First-principles data

HSE12s predicts that a hafnium dopant on a zirconium site in a sheet of ZrSe2I2 (16.7% Hf) has an ionization energy of 6.41 eV.

WC predicts that the (11-20) surface of AlBNP in P3m1 (4.7 Å film) has an electron affinity of 4.03 eV.

r2SCAN predicts that a neutral Sn vacancy (10-fold site) in PtNi2Sn4 in R-3m (28-atom cell) has a mean outward shift of the defect site's first shell of neighbours of -0.051 Å and a largest shift of a host atom of 0.233 Å.

PBEsol predicts that the (100) surface of Fr2MoOCl5 in I4mm (7.3 Å film) has an electron affinity of 4.50 eV.

WC gives a molybdenum dopant on a titanium site (site 1 of 2) in D024 TiPt3 in P63/mmc, no. 194 (1 in 8) (remark: doubtful: it includes the strain energy of another functional's geometry) a substitution energy of 2.69 eV.

HSE06 predicts that a bismuth dopant on an antimony site (next to 3 Ga and 1 In) in orthorhombic InGa3PSb3 in Amm2, no. 38 (1 in 12) has a computed widest gap near the Fermi level of 0.475 eV and a computed gap between filled and empty levels of 0.475 eV.

HISS gives the (110) surface plane of monoclinic RbTlS in C2/m, no. 12 (16.8 Å film) an ionization energy of 4.15 eV.

LDA predicts that the (11-20) surface plane of rhombohedral Pb3SnS3Se in R3m, no. 160 (8.4 Å film) has an ionization energy of 4.68 eV.